First-principles data

formula	space group	system	functional	remark	highest-frequency Γ mode without LO–TO splitting [cm⁻¹]
KSrP	P4/nmm	-	LDA	without LO-TO splitting	223
Ru2Cu4Al5In3	C2	-	PET-OMat-S (machine-learned potential)	without LO-TO splitting	382
Li5RhO4	C2/m	-	MACE-MPA-0 (machine-learned potential)	without LO-TO splitting	537
NiAu4	I4/mmm	-	EAM (force field)	without LO-TO splitting	193
Au3InSbBi	P21/m	-	MACE-MPA-0 (machine-learned potential)	without LO-TO splitting	137
GdSbO4	P2/c	-	PBEsol	without LO-TO splitting	706
C8H8Br4	P21/c	at 1 gigapascals	PET-OMat-S+D3(BJ) (machine-learned potential)	without LO-TO splitting	3062
GaAlP2	P3m1	+2% equibiaxial strain in (0001), other strain components zero	PBEsol	without LO-TO splitting	413
Cu2CaSiS3Se	Cm	-	PBEsol	without LO-TO splitting	509
KLi2Ag3O6	C2/m	-	MACE-MPA-0 (machine-learned potential)	without LO-TO splitting	538
HgZn4S3Se2	Imm2	-	PBEsol	without LO-TO splitting	307
Cu2CdSiTe4	Aem2	-	PET-MAD-S 1.6 (machine-learned potential)	without LO-TO splitting	331
Li2Ba2PBi	P-6m2	-	PBEsol	without LO-TO splitting	383
CuAlTe2	Pmn21	-	SevenNet-0 (machine-learned potential)	without LO-TO splitting	326
Pb5Se4Te	P-3m1	-	GFN1-xTB (tight binding)	without LO-TO splitting	187
In6N2P3Sb	Pm	-	PET-OMat-S (machine-learned potential)	without LO-TO splitting	468
C2H6N10S2	P-1	at 4.5 gigapascals	PET-OMat-S+D3(BJ) (machine-learned potential)	without LO-TO splitting	3063
RbCaLuF6	P-6	-	PBEsol	without LO-TO splitting	421
KLuTe2	R-3m	-	BEEF-vdW	without LO-TO splitting	148
Fe9Co2Pd	P4/mmm	-	SevenNet-0 (machine-learned potential)	without LO-TO splitting	279
MgAl2HfO6	R3	-	SevenNet-l3i5 (machine-learned potential)	without LO-TO splitting	680
InB4P2As3	Imm2	-	PET-MAD-S 1.6 (machine-learned potential)	without LO-TO splitting	708
Sn5S3Te2	Immm	-	PET-MAD-S 1.6 (machine-learned potential)	without LO-TO splitting	182
Ti2TaW5	P42/mmc	-	PET-MAD-S 1.6 (machine-learned potential)	without LO-TO splitting	277